First-principles data

When the gas-phase ligand metathesis Ti(CH<sub>3</sub>CH(CH<sub>3</sub>)O)4 + BH<sub>3</sub> → TiH(CH<sub>3</sub>CH(CH<sub>3</sub>)O)3 + BH<sub>2</sub>OCH(CH<sub>3</sub>)<sub>2</sub> is calculated with ωB97M-V//ωB97X-D3(BJ) (remark: not checked against measurements), the enthalpy change of the reaction at 298 K is -12.2 kJ/mol, the ΔG of reaction at 100 °C and 1 bar is -27.0 kJ/mol, the ΔG of reaction at 200 °C and 1 bar is -31.6 kJ/mol, the ΔG of reaction at 300 °C and 1 bar is -36.2 kJ/mol and the ΔG of reaction at 400 °C and 1 bar is -40.9 kJ/mol.
When diffusion of the interstitial Cu along the Σ13 (320)[001] symmetric tilt grain boundary in rock-salt TiN is calculated with r2SCAN (remark: not checked against measurements), the migration barrier along [001] is 2.35 eV.
When the Ca-Fe pair (Ca<sub>Ga</sub>–Fe<sub>Ga</sub>) in monoclinic Ga<sub>2</sub>O<sub>3</sub> (charge state -1, total spin 5/2, Ga sites with CN = 6 (avg. Ga–O 2.00 Å) and CN = 6 (avg. 2.00 Å), point group ≈ C1) is calculated with HSE06, the total spin population on the Ca atoms is 0.00 electrons, the total spin population on the Fe atoms is 4.29 electrons, the total spin population on the Ga atoms is 0.04 electrons and the total spin population on the O atoms is 0.67 electrons.
When gas-phase oxidative addition of HI at Rh(hfac)(CO)<sub>2</sub> to form RhH(hfac)I(CO)<sub>2</sub> (hfac: hexafluoroacetylacetonate) is calculated with r2SCAN-D4//ωB97X-D3(BJ) (remark: the same calculation in ωB97M-V missed its lab check on activation energies), the enthalpy barrier at 298 K with respect to the free reactants on the singlet potential energy surface is 16.7 kJ/mol.